Compound, Space group, Functional, Lightness in the CIE L*a*b* color space, CIE 1976 a* coordinate, Colour coordinate b*, Chroma (C*ab)
SnAu6Ag5, Immm, r2SCAN meta-GGA, 88, 1, 12, 12
Ni4Sr3P4, Immm, r2SCAN meta-GGA, 69, 2, 3, 3
SnVRh2, I4/mmm, r2SCAN meta-GGA, 75, 2, -4, 4
Co2YSiC, Cmcm, r2SCAN meta-GGA, 76, 2, 3, 3
AuSc6As2Se3, C2/m, r2SCAN meta-GGA, 62, 0.00, -2, 2
Rh3PdTe8, C2/m, r2SCAN+rVV10, 81, -1, 0.00, 1
IrCo2, Immm, r2SCAN meta-GGA, 84, 0.00, 2, 2
Be3Ru2, P4/mbm, r2SCAN meta-GGA, 76, 5, 3, 6
MgHfAu6, C2/m, r2SCAN meta-GGA, 82, 0.00, 4, 4
SrNi3Ge2, C2/m, r2SCAN meta-GGA, 76, 2, 9, 9
Pd2BaSb, Pmmn, r2SCAN+rVV10, 72, -6, 8, 10
Sn3Pd4YLa2, P-4m2, r2SCAN meta-GGA, 73, 1, 8, 8
Ni2MgY2, Cmmm, r2SCAN meta-GGA, 80, 0.00, 4, 4
Sn2CuNi, P-3m1, r2SCAN meta-GGA, 83, -2, -1, 2
SrLaAg2, Amm2, r2SCAN meta-GGA, 76, -1, 3, 3
LaCaBa2Se4, P2/m, r2SCAN+rVV10, 39, -1, -13, 13